When GeGaSbSe (P3m1) is calculated with DFT (LDA) (remark: doubtful: it relaxed to a cell whose proportions differ from the given one's by over 8%; without LO-TO splitting), the highest zone-center phonon frequency is 291 cm-1.

We ran HSE12 on the BaHfP2(11-20) surface (R-3m) (3.9 Å film) (remark: doubtful: this k-mesh is coarse for a metal) and found that its electron affinity is 2.33 eV.

When the IrPTe(001) surface (Pbca) (18.3 Å film) is calculated with DFT-HSE06, the ionization energy is 5.23 eV.

We ran DFT-r2SCAN on the ThCl4(101) surface (I4_1/a) (11.5 Å film) and found that its ionization energy is 8.60 eV.

We ran DFT-PBEsol on La8P4Se3 (C2/m) and found that its bulk modulus is 69 GPa.

We ran DFT-PBEsol on Ba2ZnAl (R3m) and found that its bulk modulus is 13 GPa.

We ran DFT-HSE06 on Hf6NiPd5Ga6 (P3) (far pair) (remark: doubtful: it includes the strain energy of another functional's geometry) and found that its interaction energy of the pair (negative for attraction) is -0.015 eV.

We ran DFT-r2SCAN on Ga_In (12-fold site) in CaZnIn5 (P4/mmm) (1 in 20) and found that its lattice constant a is 4.777 Å, its lattice constant c is 7.541 Å, its mean distance from the doped site to its 12 nearest neighbours is 3.254 Å and its change in volume per atom is -1.269 %.

When a neutral N interstitial in Ag7Cu (Fm-3m) (32-atom cell) is calculated with DFT-r2SCAN, the largest shift of a host atom is 0.384 Å.

We ran DFT-r2SCAN on Hf6TiC5N2 (Cm) and found that its lattice constant a is 5.607 Å, its lattice constant b is 3.237 Å and its lattice constant c is 18.55 Å.

We ran DFT (LDA) on the Ca2H3Br(10-10) surface (P-3m1) (10.0 Å film) and found that its electron affinity is 1.79 eV.

When ZrCuGe (I4/mmm) is calculated with DFT-HSE06, the bulk modulus is 135 GPa.

When Ru substituting for Pt in PtIn2 (Fm-3m) (1 in 8) is calculated with DFT-HSE06, the density of states within about 0.4 eV of the Fermi level is 0.356 states/eV per atom.

We ran DFT-r2SCAN on Tl_Al in β-Mn-type Mo3Al2C (1 in 8) and found that its lattice constant a is 6.903 Å, its mean distance from the doped site to its 12 nearest neighbours is 2.905 Å and its change in volume per atom is 2.039 %.

We ran r2SCAN+D4 on neutral v_Ba in BaSr2S3 (P-3m1) (24-atom cell) (remark: doubtful: the moment doesn't fit the electron count, so bands are partly filled on this k-mesh) and found that its calculated widest gap near the Fermi level is 2.892 eV and its calculated gap between filled and empty levels is 0.000 eV.

We ran r2SCAN+rVV10 on Al substituting for Mg in MgIn2GeN4 (I-42m) (1 in 5) and found that its calculated widest gap near the Fermi level is 1.131 eV and its calculated gap between filled and empty levels is 0.000 eV.

When the (11-20) surface of Rb4SeTe (R-3m) (11.6 Å film) is calculated with DFT-PBEsol, the calculated smallest direct gap is 1.653 eV.

We ran rMS-RPBEl on a 2D slab of MgSn7O8 (Amm2) (1 layer) (remark: doubtful) and found that its ionization energy is 5.05 eV.

We ran PET-OMat-S (machine-learned potential) on the (010) surface of WMo (Amm2) (8.9 Å film) and found that its surface energy is 3.00 J/m2.

When neutral O_i in ZrTi2Sn2S10 (P3m1) (45-atom cell, from the pure elements) is calculated with vdW-DF (remark: doubtful: it includes the strain energy of another functional's geometry), the formation energy is -0.88 eV.

When Sr4IrO6 (R-3c) is calculated with optB88-vdW, the largest spin moment on one atom is 0.577 μB.

We ran DFT-r2SCAN on Rb4AuBr2Cl (P2/m) and found that its mean distance from Rb to its 6 nearest neighbours is 3.430 Å.

When Nb4Mn6SiGe (P-3m1) is calculated with DFT-r2SCAN, the density of states within about 0.4 eV of the Fermi level is 0.822 states/eV per atom, the spin polarisation near the Fermi level is 10.63 %, the shear modulus (Hill average) is 109.0 GPa, the Young's modulus (Hill average) is 264.3 GPa, the largest spin moment on one atom is 1.923 μB and the energy of mixing from Nb2Mn3Ge and Nb2Mn3Si in the P63/mmc structure is 0.220 meV/atom.

When Au2Ag3In2 (C2/m) is calculated with DFT-r2SCAN, the density of states within about 0.2 eV of the Fermi level is 0.263 states/eV per atom.